Calculated properties

## clean (10-10) surface of AlN, Cl atom (in Cl3Ti; bonded to Ti, and to Al of the surface; Cl-Ti 2.49 Å, Cl-surface Al 2.27 Å) of the adsorbed product of the step TiCl4 → TiCl3* + Cl*, 1.08 nm⁻² coverage
HSE06 ΔSCF on r²SCAN+rVV10 geometries results
remark: not checked against measurements; the product may have lower forms
Cl 2p3/2 core-electron binding energy shift (ΔCEBE) relative to Cl bound to Ti in an isolated TiCl4 molecule: -1.15 eV

## iridium monosilicide in Pnma, P bound to the Si vacancy, P neighboring 6 Ir and 2 Si, vacancy creation included, reference states: P2(g) for added P, elemental silicon for removed Si
PBEsol on rescaled r²SCAN geometries results
remark: not checked against measurements
solution energy without ZPE correction: -0.79 eV
solution energy E_sol with r²SCAN ZPE: -0.75 eV

## Si(111), with one OH on each top Si atom, ordered monolayer of the aminosilane C14H16F17NSi (O-H* + R-SiMe2(NMe2) → O-SiMe2R* + HNMe2, R = 1H,1H,2H,2H-perfluorodecyl), packing density 3.13 molecules/nm², 2 per supercell
rev-vdW-DF2 results
n(gauche) for the tail bonds: 0 per cell
average number of bonds to the surface: 1 per molecule
mean molecule–substrate silicon–oxygen bond distance: 1.67 Å

## amorphous ZrSiO4 with one added Rh atom, charge state +1, E_F at midgap, averaged over the lowest-energy site of each cell
HSE06 on r²SCAN geometries results
remark: not checked against measurements; a learned potential made the glass
solution energy relative to an isolated Rh atom: -3.12 eV

## CH3CH(CH3)OH adsorbed on Ir(111) precovered with 2.5 Me-amd per nm², 1.61 nm² cell, Me-amd: N,N'-dimethylacetamidinate
rev-vdW-DF2 results
q_Bader(ads): -0.08 e
ΔWF on adsorption: 0.20 eV
wavenumber of the stiffest harmonic adsorbate mode: 3295 cm^-1

## amorphous gallium zinc oxide with an atomic Ga:Zn ratio of 2:1, O atom (bonded to 2 Ga and 1 Zn; 2.61 Å from the defect) at interstitial H (charge -1; as H on metal; nearest metals Ga at 1.6 Å, Zn at 2.1 Å, Ga at 2.3 Å, Ga at 2.9 Å and Ga at 3.1 Å)
LAK on r²SCAN geometries results
remark: such values missed their lab check; a learned potential made the glass; usually not the lowest form at this charge; includes a lasting rearrangement of the glass
C_Q(¹⁷O): 2.79 MHz

## V2N in P-31m, Mn migration by the interstitial mechanism
r2SCAN results
remark: not checked against measurements; a lower path may be missing
migration barrier within the (001) plane: 1.37 eV
upper limit on the migration energy for diffusion in all three dimensions: 1.73 eV
transition-state solution energy of Mn, highest saddle, vs. elemental bulk Mn: 5.54 eV

## clean Au(111) surface after uptake of 13.7 O atoms/nm², A = 0.87 nm² per surface cell
RPBE//r²SCAN+rVV10 results
remark: a rebuilt layer, which a real surface needn't reach; r2SCAN+rVV10 missed its lab check on level shifts
work function Φ: 5.95 eV
modification-induced work function change, ΔΦ: 0.95 eV

## barium difluoride in Fm-3m, cleavage fracture on (211) planes, fluorite phase, cleavage across a 1.26 Å interlayer gap, exposing barium and fluorine on each face
PBEsol on rescaled r²SCAN geometries results
remark: not checked against measurements; the clean faces are a reconstruction, which may need heat to form
relaxed work of separation W_sep in the 1×1 surface cell (both surfaces combined): 0.951 J m-2

## amorphous gallium zinc oxide with an atomic Ga:Zn ratio of 1:2, H atom (neighbours Ga at 1.52 Å (which has 3 O); nearest O at 2.26 and 2.76 Å) at interstitial H (charge -1; as H on metal; nearest metals Ga at 1.5 Å, Ga at 2.6 Å, Zn at 2.9 Å, Zn at 3.0 Å and Ga at 3.1 Å)
LAK on r²SCAN geometries results
remark: such values missed their lab check, which had only other elements; a learned potential made the glass; usually not the lowest form at this charge; includes a lasting rearrangement of the glass
electric quadrupole coupling constant C_Q of the ²H nucleus: 0.085 MHz
quadrupole asymmetry parameter η: 0.09

## wurtzite GaN in P63mc, Sc on Ga's site next to interstitial H, charge -1, atom: Ga with 1 H at 1.85 Å and 4 N at 1.95 to 2.02 Å, 1.9 Å from the defect
r2SCAN results
Ga Bader charge q (ground state): 1.63 e
defect-induced change in the Bader charge on gallium: 0.02 e

## titanium(III) nitride in Fm-3m, Rh solute, rich limits from the elemental reference phases or the onset of spontaneous vacancy formation, neglecting secondary compound phases
RPBE on r²SCAN geometries results
remark: not checked against measurements
equilibrium E_a for interstitial diffusion from the ground-state site, Ti-rich: 5.35 eV
equilibrium E_a for interstitial diffusion from the ground-state site, N-rich: 6.50 eV